First-principles data

1. bare W(110) vs. amorphous Si3N4 (4.3 nm⁻² NH2, 4.3 nm⁻² NH), initial uptake of trichloro(cyclopentadienyl)hafnium after the inhibitor bis(dimethylamino)dimethylsilane (100 Pa; a full layer wherever it stays), precursor pressure at the surface 10 Pa: transition-state theory on optB88-vdW//r²SCAN+rVV10 (no better than guessing on published processes) (remark: r2SCAN+rVV10 missed its lab check on sticking probabilities; first steps on ideal surfaces, not a film's selectivity; one patch of a glass that a learned potential made; the slab has a lower form; this approach missed its lab check on selectivity; uptake on W(110) may be too high) log10 of the uptake rate ratio of W(110) to Si3N4 at 250 °C -13.1, log10 of the uptake rate ratio of W(110) to Si3N4 at 350 °C -10.7